DFT results

RuGe2 (C2/m) (+1% uniaxial strain along [100]) was studied in BLYP, where its density of states within about 0.2 eV of the Fermi energy equals 0.321 states/eV per atom, its energy relative to the unstrained structure equals 0.835 meV atom⁻¹ and its uniaxial stress (tension positive) equals 1.785 GPa.

DyTi2Co2 (I4/mmm) (+0.75% uniaxial strain along [100]) was studied in PBEsol+U+SOC, where its density of states within about 0.2 eV of the Fermi energy equals 0.847 states/eV per atom, its largest local magnetic moment (spin contribution) equals 4.934 μ_B and its largest single-atom μ<sub>orb</sub> (magnitude) equals 2.838 μ_B.

Within GGA-PBEsol, AuCuZn (P3m1) is found to have a density of states within about 0.2 eV of the Fermi energy of 0.285 states/eV per atom, a mean Fermi speed of 10.85 10⁵ m/s, a G<sub>H</sub> of 40.00 GPa, a polycrystalline Young's modulus (Hill) of 110.2 GPa, a single-crystal elastic constant C11 of 227.6 GPa and a single-crystal elastic constant C12 of 120.1 GPa.

Co1 Ni2 Zn3 Zr3 (P-62m) was studied in GGA-PBEsol, where its density of states within about 0.2 eV of the Fermi energy equals 0.844 states/eV per atom, its spin polarisation near the Fermi level equals -4.58 %, its G<sub>H</sub> equals 43.19 GPa, its polycrystalline Young's modulus (Hill) equals 118.1 GPa, its single-crystal elastic constant C11 equals 200.6 GPa and its single-crystal elastic constant C12 equals 118.8 GPa.

Rh2Cu3 (I4/mmm) (at 16 GPa) was studied in r²SCAN, where its density of states within about 0.2 eV of the Fermi energy equals 0.841 states/eV per atom, its spin polarisation near the Fermi level equals -39.12 % and its largest local magnetic moment (spin contribution) equals 0.674 μ_B.

Within GGA-PBEsol, Nb1 Ru1 Zr1 (I4mm) (on the lattice of TaNbRu) is found to have a density of states within about 0.2 eV of the Fermi energy of 0.490 states/eV per atom and a mean Fermi speed of 5.845 10⁵ m/s.

Within TASK, Au1 Ga1 Pt1 (P6<sub>3</sub>/mmc) is found to have a density of states within about 0.2 eV of the Fermi energy of 0.297 states/eV per atom.

Within HSE, Ag1 Al1 Mo5 Ru1 (Pmm2) is found to have a density of states within about 0.2 eV of the Fermi energy of 0.425 states/eV per atom.

Within r²SCAN, Ag1 Ca2 Y1 (P4mm) is found to have a density of states within about 0.2 eV of the Fermi energy of 1.010 states/eV per atom, a mean Fermi speed of 2.918 10⁵ m/s, a direction-averaged ω<sub>p</sub> of 3.252 eV, an in-plane Drude plasma frequency of 2.894 eV, a Drude ħω_p (c-axis component) of 3.868 eV and a ρ × λ (directional average) of 17.72 10⁻¹⁶ Ω m².

Within MS1, Nb1 Rh5 (Cmmm) is found to have a density of states within about 0.2 eV of the Fermi energy of 0.685 states/eV per atom.

Within GGA-PBEsol, RbMoSeO6 (P312) (on the lattice of RbMoTeO6) is found to have a density of states within about 0.2 eV of the Fermi energy of 0.186 states/eV per atom.

Ga4 Sc1 V2 (I4/mmm) was studied in GGA-PBEsol, where its density of states within about 0.2 eV of the Fermi energy equals 0.521 states/eV per atom.

Ag1 Bi1 Mg1 (P4/nmm) was studied in rMS-RPBEl, where its density of states within about 0.2 eV of the Fermi energy equals 0.189 states/eV per atom.

O1 S1 Sc2 (R-3m) was studied in DFT-LDA, where its density of states within about 0.2 eV of the Fermi energy equals 0.220 states/eV per atom and its mean Fermi speed equals 2.901 10⁵ m/s.

Within TASK, AgTlGeH6 (P312) is found to have a density of states within about 0.2 eV of the Fermi energy of 0.049 states/eV per atom.

Within GGA-PBEsol, LaNiGe2Si (I4mm) is found to have a density of states within about 0.2 eV of the Fermi energy of 0.243 states/eV per atom, a G<sub>H</sub> of 56.24 GPa, a polycrystalline Young's modulus (Hill) of 143.9 GPa, a single-crystal elastic constant C11 of 164.4 GPa, a single-crystal elastic constant C12 of 89.76 GPa and a single-crystal elastic constant C13 of 73.19 GPa.